Calculated properties

PBEsol run on Mg-doped polar orthorhombic ZrO2 (Pca2₁) with Mg on 6.25% of cation sites and charge-compensating vacancies on 3.12% of O sites, polar-phase (001) in-plane lattice, ε_∥ = 0%, this phase in its lowest-energy epitaxial orientation, single quasirandom Zr30Mg2O62 supercell (remark: not checked against measurements; the best-oriented polar phase is strongly distorted) finished: shortest edge of the pseudocubic cell = 5.056 Å, middle edge of the pseudocubic cell = 5.070 Å, longest edge of the pseudocubic cell = 5.228 Å
LDA run on Tm-doped m-Hf0.5Zr0.5O2 (P21/c), 12.5 cat% Tm, with 3.12% compensating O vacancies, fully relaxed Hf14Zr14Tm4O62 supercell, one special quasi-random structure (remark: not checked against measurements) finished: shortest edge of the pseudocubic cell = 5.112 Å, middle edge of the pseudocubic cell = 5.164 Å, longest edge of the pseudocubic cell = 5.258 Å
HSE06 run on t-phase (P42/nmc) HfO2 with Sr dopants on 3.12% of cation sites and both compensating (1.56%) and uncompensated (1.56%) vacancies on the O sublattice, fully relaxed Hf31SrO62 supercell, one special quasi-random structure (remark: not checked against measurements; the tetragonal cell is distorted, and is tetragonal only on average) finished: shortest edge of the pseudocubic cell = 5.091 Å, middle edge of the pseudocubic cell = 5.093 Å, longest edge of the pseudocubic cell = 5.161 Å
r²SCAN+rVV10 run on antipolar orthorhombic Pbca HfO2 with a lanthanum cation fraction of 12.5% and a compensating oxygen-vacancy concentration of 3.12% of O sites, polar-phase (111) in-plane lattice, ε_∥ = 0%, this phase in its lowest-energy epitaxial orientation, single quasirandom Hf28La4O62 supercell (remark: not checked against measurements) finished: shortest edge of the pseudocubic cell = 5.059 Å, middle edge of the pseudocubic cell = 5.154 Å, longest edge of the pseudocubic cell = 5.274 Å
PBEsol run on antipolar orthorhombic (Pbca) ZrO2 with Al on 12.5% of the cation sites and compensating vacancies on 3.12% of the O sites, with the dopants filling adjacent cation planes in turn, normal to the polar phase's a axis, stress-free, Zr28Al4O62 cell (remark: not checked against measurements) finished: shortest edge of the pseudocubic cell = 5.010 Å, middle edge of the pseudocubic cell = 5.053 Å, longest edge of the pseudocubic cell = 5.175 Å
LDA run on Sc-doped polar orthorhombic HfO2 (Pca2₁) with Sc on 6.25% of cation sites and charge-compensating vacancies on 1.56% of O sites, polar-phase (111) in-plane lattice, ε_∥ = +1%, this phase in its lowest-energy epitaxial orientation, single quasirandom Hf30Sc2O63 supercell (remark: not checked against measurements) finished: shortest edge of the pseudocubic cell = 4.993 Å, middle edge of the pseudocubic cell = 5.032 Å, longest edge of the pseudocubic cell = 5.193 Å
r2SCAN run on monoclinic (P21/c) ZrO2 with Na on 6.25% of the cation sites and compensating vacancies on 4.69% of the O sites, stress-free, one quasi-random Zr30Na2O61 cell (remark: not checked against measurements) finished: shortest edge of the pseudocubic cell = 5.166 Å, middle edge of the pseudocubic cell = 5.218 Å, longest edge of the pseudocubic cell = 5.343 Å
r2SCAN run on monoclinic P21/c Hf0.5Zr0.5O2 co-doped with La (3.12%) and P (3.12%) on the cation sublattice, fully relaxed Hf15Zr15LaPO64 supercell, one special quasi-random structure (remark: not checked against measurements) finished: shortest edge of the pseudocubic cell = 5.173 Å, middle edge of the pseudocubic cell = 5.184 Å, longest edge of the pseudocubic cell = 5.355 Å